Simulation summary

Q: What does r2SCAN shifted to the HSE06 gap give for monoclinic Rb₂(AsF₆)Br (space group C2/m, #12)?
A: The refractive index at 589 nm nearly normal to the ab plane is 1.49, the b-axis refractive index at 589 nm is 1.50 and the refractive index at 589 nm for light polarized at 3° to a is 1.50.

Task: estimate the r2SCAN shifted to the HSE06 gap result for monoclinic CsTlHg₂F₈ (space group P2/m, #10).
Answer: b-axis refractive index at 589 nm 1.62, refractive index at 589 nm for light polarized at 34° to a 1.65 and refractive index at 589 nm at 38° to the c axis 1.71

Q: What does r2SCAN shifted to the HSE06 gap give for orthorhombic Gd₂MnN₃ (space group Immm, #71)?
A: The a-axis refractive index at 589 nm is 4.00, the b-axis refractive index at 589 nm is 3.53 and the nc(589 nm) is 3.05.

Q: What does r2SCAN+rVV10 shifted to the HSE06 gap give for orthorhombic bromine (space group Cmce, #64)?
A: The a-axis refractive index at 589 nm is 1.70, the b-axis refractive index at 589 nm is 2.85 and the nc(589 nm) is 3.69.

Q: What does r2SCAN+U+rVV10 shifted to the HSE06 gap give for TlMnBrCl2 (space group P4/mmm)?
A: The ordinary index no at 589 nm (E ⊥ c) is 2.09 and the nc(589 nm) is 2.06.

Q: What does r2SCAN+rVV10 shifted to the HSE06 gap give for Rb3Pm2AcTe6 (space group C2/m)?
A: The n(589 nm, E ⊥ ab) is 2.53, the b-axis refractive index at 589 nm is 2.78 and the a-axis refractive index at 589 nm is 2.78.

Q: What does r2SCAN+U+rVV10 shifted to the HSE06 gap give for monoclinic ZnMn₂Cl₆ (space group C2/c, #15)?
A: The refractive index at 589 nm at 15° to the c axis is 1.85, the b-axis refractive index at 589 nm is 1.86 and the refractive index at 589 nm for light polarized at 13° to a is 1.86.

Q: What does r2SCAN+rVV10 shifted to the HSE06 gap give for tetragonal Cs₃Pd₂Br₇ (space group I4/mmm, #139)?
A: The ordinary index no at 589 nm (E ⊥ c) is 2.61 and the nc(589 nm) is 2.35.

Q: What does r2SCAN+rVV10 shifted to the HSE06 gap give for tetragonal Rb₂HfI₅Br (space group I4mm, #107)?
A: The ordinary index no at 589 nm (E ⊥ c) is 2.18 and the nc(589 nm) is 2.15.

Task: estimate the r2SCAN shifted to the HSE06 gap result for monoclinic SrCuScSe₃ (space group P2₁/m, #11).
Answer: refractive index at 589 nm for light polarized at 29° to a 2.77, b-axis refractive index at 589 nm 2.96 and refractive index at 589 nm at 45° to the c axis 3.11

Q: What does r2SCAN+rVV10 shifted to the HSE06 gap give for tetragonal SrSn₃Te₄ (space group P4/mmm, #123)?
A: The ordinary index no at 589 nm (E ⊥ c) is 2.95 and the nc(589 nm) is 4.19.

Q: What does r2SCAN shifted to the HSE06 gap with spin–orbit coupling give for ScI3 (space group R-3)?
A: The ordinary index no at 589 nm (E ⊥ c) is 2.45 and the nc(589 nm) is 2.35.

Task: estimate the r2SCAN+rVV10 shifted to the HSE06 gap result for orthorhombic Ba₂BiInSe₅ (space group Cmc2₁, #36).
Answer: a-axis refractive index at 589 nm 3.20, b-axis refractive index at 589 nm 2.99 and nc(589 nm) 3.09

Task: estimate the r2SCAN shifted to the HSE06 gap result for monoclinic CsCu₃Zn₂V₂O₁₀Cl (space group C2, #5).
Answer: refractive index at 589 nm at 4° to the c axis 2.00, b-axis refractive index at 589 nm 2.02 and refractive index nearly perpendicular to (100) at a wavelength of 589 nm 2.04

Q: What does r2SCAN shifted to the HSE06 gap give for orthorhombic BaAgScSeS₂ (space group Cmcm, #63)?
A: The a-axis refractive index at 589 nm is 2.95, the b-axis refractive index at 589 nm is 2.70 and the nc(589 nm) is 2.91.

Task: estimate the r2SCAN shifted to the HSE06 gap with spin–orbit coupling result for Ba2IF3 (space group P-3m1).
Answer: ordinary index no at 589 nm (E ⊥ c) 1.79 and nc(589 nm) 1.81

Task: estimate the r2SCAN+rVV10 shifted to the HSE06 gap result for SiOF2 (space group Pnna).
Answer: a-axis refractive index at 589 nm 1.34, b-axis refractive index at 589 nm 1.35 and nc(589 nm) 1.34

Task: estimate the r2SCAN+U shifted to the HSE06 gap result for tetragonal LiCdWF₈ (space group I4̄, #82).
Answer: ordinary index no at 589 nm (E ⊥ c) 1.62 and nc(589 nm) 1.68

Q: What does r2SCAN+rVV10 shifted to the HSE06 gap give for orthorhombic CsLiAg₂Br₄ (space group I222, #23)?
A: The a-axis refractive index at 589 nm is 1.96, the b-axis refractive index at 589 nm is 1.93 and the nc(589 nm) is 1.86.

Q: What does r2SCAN shifted to the HSE06 gap with spin–orbit coupling give for Cs3Ca2I2Br5 (space group I4/mmm)?
A: The ordinary index no at 589 nm (E ⊥ c) is 1.78 and the nc(589 nm) is 1.80.

Task: estimate the r2SCAN shifted to the HSE06 gap result for rhombohedral La₂MgSiO₆ (space group R3̄, #148).
Answer: ordinary index no at 589 nm (E ⊥ c) 2.05 and nc(589 nm) 2.04

Q: What does r2SCAN+rVV10 shifted to the HSE06 gap give for monoclinic K₃TbBi₂Te₆ (space group C2/m, #12)?
A: The n(589 nm, E ⊥ ab) is 3.17, the a-axis refractive index at 589 nm is 3.99 and the b-axis refractive index at 589 nm is 3.99.

Q: What does r2SCAN+U shifted to the HSE06 gap give for monoclinic Cu₂NiGeO₄ (space group P2/m, #10)?
A: The n(589 nm, E ⊥ ab) is 2.15, the b-axis refractive index at 589 nm is 2.45 and the a-axis refractive index at 589 nm is 2.47.

Task: estimate the r2SCAN shifted to the HSE06 gap result for tetragonal Rb₃CmF₈ (space group I4/mmm, #139).
Answer: ordinary index no at 589 nm (E ⊥ c) 1.51 and nc(589 nm) 1.27

Q: What does r2SCAN+rVV10 shifted to the HSE06 gap give for monoclinic BaCeCl₆ (space group C2/m, #12)?
A: The b-axis refractive index at 589 nm is 1.89, the refractive index at 589 nm at 23° to the c axis is 1.93 and the refractive index at 589 nm for light polarized at 44° to a is 2.02.

Task: estimate the r2SCAN+rVV10 shifted to the HSE06 gap result for monoclinic RbPa₂SbS₈ (space group Cm, #8).
Answer: n(589 nm, E ⊥ ab) 2.71, a-axis refractive index at 589 nm 3.63 and b-axis refractive index at 589 nm 4.21

Q: What does r2SCAN shifted to the HSE06 gap give for monoclinic RuOsP₄ (space group P2/m, #10)?
A: The b-axis refractive index at 589 nm is 4.10, the refractive index at 589 nm at 41° to the c axis is 4.63 and the refractive index at 589 nm for light polarized at 41° to a is 4.78.

Q: What does r2SCAN shifted to the HSE06 gap give for monoclinic ruthenium tetraphosphide (space group C2/c, #15)?
A: The b-axis refractive index at 589 nm is 4.46, the refractive index at 589 nm for light polarized at 6° to a is 4.58 and the refractive index at 589 nm nearly normal to the ab plane is 4.94.

Task: estimate the r2SCAN+rVV10 shifted to the HSE06 gap result for monoclinic Tl₂AcBiS₄ (space group P2/m, #10).
Answer: refractive index nearly perpendicular to (100) at a wavelength of 589 nm 3.42, refractive index at 589 nm at 8° to the c axis 3.52 and b-axis refractive index at 589 nm 3.61

Q: What does r2SCAN shifted to the HSE06 gap give for monoclinic ZnSnGe₂O₆ (space group C2/c, #15)?
A: The b-axis refractive index at 589 nm is 1.92, the refractive index at 589 nm for light polarized at 12° to a is 1.95 and the refractive index at 589 nm at 32° to the c axis is 2.02.

Task: estimate the r2SCAN+rVV10 shifted to the HSE06 gap result for triclinic Sc(NH₃)₃Cl₃ (space group P1̄, #2).
Answer: refractive index at 589 nm for light polarized at 47° to a 1.68, refractive index at 589 nm at 40° to the c axis 1.69 and refractive index for 589 nm light polarised at an angle of 28° to the b-axis 1.70

Q: What does r2SCAN shifted to the HSE06 gap give for orthorhombic AgRhSnS₄ (space group Imma, #74)?
A: The a-axis refractive index at 589 nm is 3.71, the b-axis refractive index at 589 nm is 3.90 and the nc(589 nm) is 3.70.